Computed values

At the HSE06@PBE level, a SiGe(001) slab (Pmma) (H-terminated 11.0 Å slab) shows a calculated Eg of 1.73 eV. In experiments on Si0.5Ge0.5 (alloy, amorphous), the optical gap is 1.45 eV (film, hydrogenated a-Si,Ge:H, about 50 at.% Ge, glow discharge, Tauc plot).
At the SCAN level, TiAlO3 (R3c) shows a calculated Eg of 0.00 eV.
At the WC level, the (111) surface of Cu3Ni (Pm-3m) (6.1 Å film) shows a N(E) within ~0.2 eV of EF of 0.489 states/eV per atom.
According to DFT (r2SCAN), the (11-20) surface of VNbC2 (P-6m2) (8.8 Å film) has a N(E) within ~0.2 eV of EF of 0.527 states/eV per atom.